{"formula": "pair of neutral Mg and Mn atoms in vacuum", "case": "lowest-energy electronic solution found", "xc": "scalar-relativistic r²SCAN", "energy of the next electron configuration found above the lowest (1.5 Å apart) [eV]": 0.64, "energy of the next electron configuration found above the lowest (1.6 Å apart) [eV]": 0.41, "energy of the next electron configuration found above the lowest (1.8 Å apart) [eV]": 0.08, "energy of the next electron configuration found above the lowest (2 Å apart) [eV]": 0.54, "energy of the next electron configuration found above the lowest (2.2 Å apart) [eV]": 0.42, "energy of the next electron configuration found above the lowest (2.4 Å apart) [eV]": 0.20}
{"formula": "amorphous InGaZnO_x (In/Ga/Zn molar ratio 5/1/3)", "case": "metal atom (of those within 4 Å) whose 1s level changes most at interstitial H (charge +1)", "xc": "LAK on r²SCAN geometries", "remark": "such values missed their lab check; a learned potential made the glass; some sites aren't minima in HSE06; some sites include a lasting rearrangement of the glass", "size of the quadrupole coupling C_Q of ⁶⁷Zn (mean over 6 sites where that is Zn) [MHz]": 26.3, "size of the quadrupole coupling C_Q of ⁶⁷Zn (lowest of 6 sites where that is Zn) [MHz]": 17.4, "size of the quadrupole coupling C_Q of ⁶⁷Zn (highest of 6 sites where that is Zn) [MHz]": 47.0, "scatter (1σ) of the size of the quadrupole coupling C_Q of ⁶⁷Zn (over 6 sites where that is Zn) [MHz]": 12.9}